{"compound": "lithium molybdenum sulfide Li2Mo3S4", "space_group": "P1", "system": "V_S^× center, S-rich", "method": "r2SCAN", "defect formation energy [eV]": 3.9}
{"compound": "dysprosium magnesium titanium oxide Dy2MgTiO6", "space_group": "P21/c", "system": "V_O^× center, O-rich", "method": "r2SCAN", "defect formation energy [eV]": 6.7}
{"compound": "CuAu-I ordered InGaAs2", "space_group": "P-4m2", "system": "neutral In vacancy, In-rich", "method": "r2SCAN+rVV10", "defect formation energy [eV]": 3.5}
{"compound": "Hf2GeN", "space_group": "P63/mmc", "system": "V_N^× center, N-rich", "method": "r2SCAN", "defect formation energy [eV]": 3.7}
{"compound": "lanthanum gallium germanide La3Ga4Ge4", "space_group": "P2/m", "system": "V_Ga^× center, Ga-rich", "method": "r2SCAN+rVV10", "defect formation energy [eV]": 1.1}
{"compound": "intermetallic Ta2MnAl3", "space_group": "R-3m", "system": "V_Mn^× center, Mn-rich", "method": "r2SCAN", "defect formation energy [eV]": 1.8}
{"compound": "PX-phase TiPbO3", "system": "V_O^× center, O-rich", "method": "r2SCAN", "defect formation energy [eV]": 4.7}
{"compound": "CaGeB2O6", "space_group": "R-3", "system": "V_O^× center, O-rich", "method": "r2SCAN", "defect formation energy [eV]": 5.8}
{"compound": "CeIrSiN", "space_group": "P4/nmm", "system": "neutral N vacancy, N-rich", "method": "r2SCAN", "defect formation energy [eV]": 2.8}
{"compound": "indium aluminum selenide InAlSe3", "space_group": "P61", "system": "V_Al^× center, Al-rich", "method": "r2SCAN", "defect formation energy [eV]": 4.5}
{"compound": "intermetallic WRh4Zn3", "space_group": "P4/mmm", "system": "V_Zn^× center, Zn-rich", "method": "r2SCAN", "defect formation energy [eV]": 1.5}
{"compound": "MgCd4Te5", "space_group": "I-4", "system": "neutral Te vacancy, Te-rich", "method": "r2SCAN+rVV10", "defect formation energy [eV]": 2.8}
{"compound": "orthorhombic NbCaO3", "system": "V_O^× center, O-rich", "method": "r2SCAN", "defect formation energy [eV]": 5.9}
{"compound": "Al2V2O7", "space_group": "C2/c", "system": "neutral V vacancy, V-rich", "method": "r2SCAN+U", "defect formation energy [eV]": 4.8}
{"compound": "SrPdGa2", "space_group": "Cmcm", "system": "neutral Sr vacancy, Sr-rich", "method": "r2SCAN", "defect formation energy [eV]": 2.6}
{"compound": "VCoPt2", "space_group": "P4/mmm", "system": "neutral Co vacancy, Co-rich", "method": "r2SCAN", "defect formation energy [eV]": 1.3}
{"compound": "magnesium mercury telluride Mg2HgTe3", "space_group": "Cc", "system": "V_Mg^× center, Mg-rich", "method": "r2SCAN", "defect formation energy [eV]": 3.7}
{"compound": "GdRh", "space_group": "Pm-3m", "system": "neutral Rh vacancy, Rh-rich", "method": "r2SCAN", "defect formation energy [eV]": 1.5}
{"compound": "magnesium aluminum oxide Mg5Al7O16", "space_group": "P2/m", "system": "V_O^× center, O-rich", "method": "r2SCAN", "defect formation energy [eV]": 0.3}
{"compound": "intermetallic KRhSn", "space_group": "P4/nmm", "system": "V_Sn^× center, Sn-rich", "method": "r2SCAN", "defect formation energy [eV]": 3.1}
{"compound": "BaCo2As2O8", "space_group": "R-3", "system": "V_O^× center, O-rich", "method": "r2SCAN", "defect formation energy [eV]": 2.3}
{"compound": "hafnium gallium carbide Hf5Ga2C3", "space_group": "R-3m", "system": "V_Ga^× center, Ga-rich", "method": "r2SCAN", "defect formation energy [eV]": 2.9}
{"compound": "strontium gold silicide Sr3Au4Si4", "space_group": "Immm", "system": "V_Sr^× center, Sr-rich", "method": "r2SCAN", "defect formation energy [eV]": 3.6}
{"compound": "Li2SnN2", "space_group": "P-3m1", "system": "neutral N vacancy, N-rich", "method": "r2SCAN+rVV10", "defect formation energy [eV]": 3.6}
{"compound": "intermetallic IrGa2", "space_group": "Fm-3m", "system": "V_Ga^× center, Ga-rich", "method": "r2SCAN", "defect formation energy [eV]": 1.8}
{"compound": "bismuth titanium oxide Bi2TiO5", "space_group": "Cmc21", "system": "V_O^× center, O-rich", "method": "r2SCAN+rVV10", "defect formation energy [eV]": 3.9}
{"compound": "InGeSe", "space_group": "R-3m", "system": "V_In^× center, In-rich", "method": "r2SCAN+rVV10", "defect formation energy [eV]": 2.7}
{"compound": "erbium zirconium nitride ErZrN2", "space_group": "R-3m", "system": "V_N^× center, N-rich", "method": "r2SCAN", "defect formation energy [eV]": 4.4}
{"compound": "Ho3Ge2Si3", "space_group": "P-62c", "system": "V_Si^× center, Si-rich", "method": "r2SCAN", "defect formation energy [eV]": 0.5}
{"compound": "yttrium copper telluride YCuTe2", "space_group": "P3m1", "system": "V_Cu^× center, Cu-rich", "method": "r2SCAN+rVV10", "defect formation energy [eV]": -0.1}
{"compound": "SnZnCuAgTe4", "space_group": "I-4", "system": "V_Ag^× center, Ag-rich", "method": "r2SCAN+rVV10", "defect formation energy [eV]": 0.3}
{"compound": "InZnAsTe", "space_group": "R3m", "system": "V_Zn^× center, Zn-rich", "method": "r2SCAN", "defect formation energy [eV]": 2.5}